DFT results

In experiments on VPt3 (phase not stated), the ordered moment is 1 μB (for V, 1.7 K, atomically ordered).
Task: estimate the HISS result for D022 VPt3 (space group #139).
Answer: N(E) within ~0.4 eV of EF 0.483 states/eV per atom, near-EF spin polarization 45.12 % and highest spin magnetic moment among all atomic sites 2.058 μB

Task: estimate the r2SCAN meta-GGA result for neutral H_i in Ba4Ni (space group #43) (30-atom cell, Ni-rich).
Answer: ΔEf -0.71 eV